crystal & space group & case & functional & remark & formation energy E$_f$ [eV] \\
\hline
GaAl$_2$N$_2$As & P1, No. 1 & neutral Al$_{\mathrm{As}}$ defect (site 2 of 2), 24-atom cell, μ$_i$ = μ$_i$(pure element) & PBEsol & - & 2.50 \\
zirconium tin silicide (Zr$_5$Sn$_3$Si) & P6$_3$/mcm, No. 193 & neutral V$_{\mathrm{Sn}}$ defect, 36-atom cell, μ$_i$ = μ$_i$(pure element) & r2SCAN & - & 3.88 \\
ordered Ta$_{0.75}$Nb$_{0.25}$W$_2$ & P3m1, No. 156 & neutral V$_{\mathrm{W}}$ defect (site 2 of 8), 36-atom cell, μ$_i$ = μ$_i$(pure element) & rev-vdW-DF2 & doubtful: it includes the strain energy of another functional's geometry & 4.66 \\
ordered Cd$_{0.2}$Zn$_{0.8}$Se$_{0.8}$Te$_{0.2}$ & Cm, No. 8 & neutral V$_{\mathrm{Se}}$ defect (site 1 of 4), 30-atom cell, μ$_i$ = μ$_i$(pure element) & r2SCAN & - & 3.36 \\
Sn$_2$Si$_5$CGe$_6$ & P1, No. 1 & neutral V$_{\mathrm{Si}}$ defect (site 2 of 3), 42-atom cell, μ$_i$ = μ$_i$(pure element) & PBEsol & doubtful & 1.87 \\
intermetallic Au$_3$In$_4$Sn$_2$ & I-4m2, No. 119 & neutral V$_{\mathrm{Au}}$ defect (next to 4 In and 4 Sn), 45-atom cell, μ$_i$ = μ$_i$(pure element) & rev-vdW-DF2 & doubtful: it includes the strain energy of another functional's geometry & 0.50 \\
MnCo3B2 & Fmm2 & neutral B vacancy, 36-atom cell, from the pure elements & r2SCAN & doubtful & 1.53 \\
intermetallic Y$_3$Cu$_2$Ga$_9$ & C2/m, No. 12 & neutral V$_{\mathrm{Ga}}$ defect (6-fold site), 28-atom cell, μ$_i$ = μ$_i$(pure element) & HSE06 & doubtful: it includes the strain energy of another functional's geometry & 0.94 \\
barium selenide (BaSe$_3$) & Pc, No. 7 & neutral V$_{\mathrm{Ba}}$ defect, supercell of 32 atoms, under selenium-rich conditions & PET-OMat-S (machine-learned potential) & - & 1.28 \\
Cd$_5$ZnSeTe$_5$ & Cm, No. 8 & neutral Se$_{\mathrm{i}}$ defect, 36-atom cell, μ$_i$ = μ$_i$(pure element) & HSE06 & doubtful: it includes the strain energy of another functional's geometry & 0.60 \\
strontium silver selenide (SrAg$_5$Se$_4$) & Immm, No. 71 & neutral V$_{\mathrm{Ag}}$ defect (4-fold site), 30-atom cell, μ$_i$ = μ$_i$(pure element) & PBEsol & - & 0.53 \\
ordered Ga$_{0.875}$Al$_{0.125}$P$_{0.875}$As$_{0.125}$ & Cm, No. 8 & neutral P$_{\mathrm{Ga}}$ defect (site 3 of 7), 32-atom cell, μ$_i$ = μ$_i$(pure element) & AM05 & doubtful: it includes the strain energy of another functional's geometry & 2.50 \\